DFT results

AuAg4 (space group Immm, orthorhombic) / HSE12 / mean density of states in a window of roughly ±0.2 eV centred on EF: 0.202 states/eV per atom
TiNb4 (space group Fmmm, orthorhombic) / optB88-vdW / mean density of states in a window of roughly ±0.2 eV centred on EF: 1.578 states/eV per atom
V2PdCu (space group P4/mmm, tetragonal) / AM05 / mean density of states in a window of roughly ±0.2 eV centred on EF: 0.987 states/eV per atom / average band velocity magnitude at EF: 3.121 10⁵ m/s
Na6CdSn2 (space group C2/m, monoclinic) / DFT (PBEsol) / mean density of states in a window of roughly ±0.2 eV centred on EF: 0.148 states/eV per atom
B1 LaP / PBEsol+SOC / mean density of states in a window of roughly ±0.2 eV centred on EF: 0.119 states/eV per atom
CdO (space group Fm-3m, cubic), +2% (001) biaxial strain, out-of-plane dimension fixed / v2-sregTM / mean density of states in a window of roughly ±0.2 eV centred on EF: 0.211 states/eV per atom / average band velocity magnitude at EF: 2.071 10⁵ m/s
Hf2SnS4Te2 (space group P3m1, trigonal) / r2SCAN meta-GGA / mean density of states in a window of roughly ±0.2 eV centred on EF: 0.186 states/eV per atom
MgSc2Ni (space group P4/mmm, tetragonal) / revTPSS / mean density of states in a window of roughly ±0.2 eV centred on EF: 0.787 states/eV per atom / average band velocity magnitude at EF: 3.963 10⁵ m/s
NiCrSb2 (space group P6_3/mmc, hexagonal) / LDA+SOC (remark: not the ground state) / mean density of states in a window of roughly ±0.2 eV centred on EF: 0.830 states/eV per atom / highest spin magnetic moment among all atomic sites: 3.004 μ_B / maximum on-site orbital magnetic moment (absolute value): 0.003 μ_B
LaCuPb (space group P6_3mc, hexagonal) / r2SCAN+SOC / mean density of states in a window of roughly ±0.2 eV centred on EF: 0.193 states/eV per atom
SmIrAl6 (space group P4/mmm) / DFT (PBEsol) (remark: not the ground state) / mean density of states in a window of roughly ±0.2 eV centred on EF: 1.529 states/eV per atom / spin polarization P close to the Fermi level: 76.88 % / highest spin magnetic moment among all atomic sites: 5.422 μ_B
Co3Cu2 (space group R-3m, rhombohedral) / TM / mean density of states in a window of roughly ±0.2 eV centred on EF: 0.736 states/eV per atom / spin polarization P close to the Fermi level: -58.88 % / highest spin magnetic moment among all atomic sites: 1.709 μ_B
ScCoGa5 (space group P4/mmm, tetragonal) / HSE06 hybrid DFT / mean density of states in a window of roughly ±0.2 eV centred on EF: 0.236 states/eV per atom
La4SnSbTe2 (space group P2/m, monoclinic) / HSE06 hybrid DFT / mean density of states in a window of roughly ±0.2 eV centred on EF: 0.275 states/eV per atom / polycrystalline shear modulus in the Voigt-Reuss-Hill approximation: 31.11 GPa / isotropic Young's modulus in the Voigt–Reuss–Hill (VRH) scheme: 78.28 GPa / Voigt-Reuss-Hill Poisson ratio ν_VRH: 0.258 / longitudinal wave speed cL in a polycrystal: 3.895 km/s / transverse wave speed cT in a polycrystalline solid: 2.224 km/s
GaBSi4As2 (space group I-4, tetragonal), with the lattice vectors of GaBSi4P2 / DFT (PBEsol) / mean density of states in a window of roughly ±0.2 eV centred on EF: 0.054 states/eV per atom
Nd2MnReSn2 (space group P-4m2), at 3 GPa / DFT (PBEsol) (remark: doubtful) / mean density of states in a window of roughly ±0.2 eV centred on EF: 2.422 states/eV per atom / spin polarization P close to the Fermi level: 67.67 % / highest spin magnetic moment among all atomic sites: 3.095 μ_B